Calculated properties

Within LDA, titanium platinum selenide (Ti2Pt3Se10) (space group P-3m1, trigonal) (remark: doubtful: it includes the strain energy of another functional's geometry) is found to have a ΔEf of -0.7 eV per atom.
Within PBEsol+D3, H12CuSiN2O6 (space group P-1) is found to have a largest on-site spin moment of 0.591 μB.
Within PBEsol, LiGaS2 (space group P21) is found to have an effective mass of electrons of 0.36 mₑ.
Within PBEsol, AlB4N5 (space group R3m) (+1% biaxial strain in the (10-10) plane) is found to have a lattice constant c of 33.22 angstrom, a density of 3.397 g/cm³, a mean nearest-neighbour distance of 1.580 angstrom, a shortest N–X distance (X in the first shell) of 1.537 angstrom, a longest N bond length in the first coordination shell of 1.639 angstrom and a lattice strain Δd/d0 of the (10-10) planes of -0.358 %.
Within mBJ, theta-Al2O3 (space group C2/m) (+2% uniaxial strain along [001], other dimensions held) is found to have an effective mass of electrons of 0.43 mₑ.
Within GFN1-xTB (tight binding), NbWSSe3 (space group P3m1, trigonal) is found to have an elastic stiffness constant C33 of 96.99 GPa, an elastic stiffness constant C44 of 2.28 GPa and a Hill-averaged Poisson ratio of 0.372.
Ga3N2As (space group Imm2) was studied in PBE, where its V/N equals 15 Å3/atom.
magnesium copper oxide (Mg2Cu3O5) (space group I-4m2, tetragonal) was studied in MACE-MPA-0 (machine-learned potential), where its ΔEf equals -1.4 eV per atom.
FePtNi6 intermetallic (space group P4/mmm, tetragonal) (-1.5% biaxial strain in the (001) plane) was studied in PET-OMat-S (machine-learned potential), where its V/N equals 11 Å3/atom.
tantalum molybdenum nitride (TaMo2N3) (space group P-3m1, trigonal) was studied in PBEsol, where its V/N equals 10 Å3/atom.
Within GFN1-xTB (tight binding), wurtzite SiGe (space group P63mc) (-1.6% biaxial strain in the (0001) plane) is found to have a V/N of 23 Å3/atom.
Pb4Sn3S5Se2 (space group R3m) was studied in PBE (remark: doubtful: the gap is so narrow that the bands may be crossed or inverted), where its calculated minimum vertical band gap equals 0.024 eV.